Simulation summary

DFT (PBEsol) run on orthorhombic TiNbS2 in Imm2 finished: modulus of elasticity in shear = 116 GPa, E-modulus = 286 GPa
r²SCANh run on orthorhombic ScSbS3 in Pnma finished: formation enthalpy = -1.27 eV per atom
r²SCAN+rVV10 run on cubic CuAl in Pm-3m finished: formation enthalpy = -0.16 eV per atom; vs observed: CuAl (C2/m): formation enthalpy -0.212 eV/atom (298 K)
DFT (r2SCAN) run on tetragonal Ag2CdSiTe4 in I-4, temperature: 300 finished: highest principal lattice thermal conductivity (LTC) at room temperature from an r2SCAN phonon BTE calculation = 1.03 W/m-K, lattice contribution to the thermal conductivity at room temperature (directional average, single isotope per element, r2SCAN + BTE) = 1.04 W/m-K, 4ph scattering rate Γ_4ph normalised by the total rate for heat-carrying modes at room temperature (BTE with r2SCAN force constants) = 27.3 %, mean free path above which phonons carry half of the heat at room temperature (Boltzmann transport, r²SCAN) = 64.7 nm, phononic thermal conductivity κph parallel to the crystallographic a axis at room temperature from the BTE at the r2SCAN level = 1.02 W/m-K, BTE-calculated b-direction phonon thermal conductivity κph at room temperature in r2SCAN = 1.02 W/m-K